Simulation summary

Eu4P2I3 in P-3m1, 151Eu Mössbauer resonance | r2SCAN+rVV10 | mean isomer shift δ with respect to EuF3: -8.4 mm/s
PrCuSb2 in P4/nmm | r²SCAN | EFG Vzz (Cu): -0.06 ×10²¹ V/m² | Cu quadrupolar asymmetry parameter ηQ: 0.00 | Cu quadrupolar coupling magnitude: 0.338 MHz | maximum copper nuclear quadrupole resonance (NQR) frequency: 0.169 MHz